Calculated properties

| Formula | Symmetry | Case | Theory | Result |
|---|---|---|---|---|
| Sn3Ge5 | Cm | +3% biaxial strain in the (001) plane | N12 | density of states within about 0.2 eV of the Fermi level 0.076 states/eV per atom |
| trigonal Pt$_2$TiSe$_4$Te$_2$ | No. 164 | -1% uniaxial strain along [11-20] | r2SCAN+rVV10 | density of states within about 0.2 eV of the Fermi level 0.292 states/eV per atom; spin polarisation near the Fermi level 63.66 %; largest spin moment on one atom 0.293 μB |
| Mo2TaSi3 | Amm2 | - | HSE | density of states within about 0.2 eV of the Fermi level 0.368 states/eV per atom |
| orthorhombic Mo$_4$CoNb | No. 35 | +0.8% biaxial strain in the (001) plane | r²SCAN | density of states within about 0.2 eV of the Fermi level 0.734 states/eV per atom; energy relative to the unstrained cell 2.402 meV/atom; mean in-plane stress, positive in tension 3.084 GPa |
| orthorhombic GaRuMg | No. 47 | +2.4% biaxial strain in the (100) plane, other dimensions held | SG4 | density of states within about 0.2 eV of the Fermi level 0.687 states/eV per atom; mean Fermi velocity 4.115 10⁵ m/s; energy relative to the unstrained cell 12.88 meV/atom; mean in-plane stress, positive in tension 4.629 GPa |
| orthorhombic NbW$_2$ | No. 63 | -1.2% biaxial strain in the (100) plane | HSE | density of states within about 0.2 eV of the Fermi level 0.342 states/eV per atom; energy relative to the unstrained cell 7.627 meV/atom; mean in-plane stress, positive in tension -6.662 GPa |
| rhombohedral Ga$_2$PSb | No. 160 | -1.2% uniaxial strain along [0001] | GGA-PBEsol | density of states within about 0.2 eV of the Fermi level 0.041 states/eV per atom; energy relative to the unstrained cell 1.346 meV/atom; uniaxial stress, positive in tension -1.480 GPa |
| tetragonal Ga$_2$ZnMgSr | No. 119 | - | PBEsol+D3(BJ) | density of states within about 0.2 eV of the Fermi level 0.394 states/eV per atom |
| trigonal Sc$_2$CH$_2$ | No. 164 | - | LDA (VWN) | density of states within about 0.2 eV of the Fermi level 0.150 states/eV per atom |
| cubic WV | No. 227 | -0.75% biaxial strain in the (111) plane | LDA (VWN) | density of states within about 0.2 eV of the Fermi level 0.872 states/eV per atom; mean Fermi velocity 5.255 10⁵ m/s |
| AlSn3Cu2 | Fmm2 | - | r²SCAN | density of states within about 0.2 eV of the Fermi level 0.341 states/eV per atom |
| tetragonal Mg$_2$TeF$_2$ | No. 139 | - | MS2 | density of states within about 0.2 eV of the Fermi level 0.121 states/eV per atom |
| tetragonal Ir$_6$SiGe | No. 121 | +0.75% uniaxial strain along [001] | r2SCAN+SOC | density of states within about 0.2 eV of the Fermi level 0.544 states/eV per atom; energy relative to the unstrained cell 0.897 meV/atom; uniaxial stress, positive in tension 2.668 GPa |
| Ge3Sn | P-4m2 | - | r²SCAN | density of states within about 0.2 eV of the Fermi level 0.032 states/eV per atom |
| tetragonal Mo$_3$V$_5$ | No. 123 | - | GGA-PBEsol | density of states within about 0.2 eV of the Fermi level 1.018 states/eV per atom |
| tetragonal Ru$_3$WMo$_4$ | No. 139 | - | WC | density of states within about 0.2 eV of the Fermi level 1.399 states/eV per atom |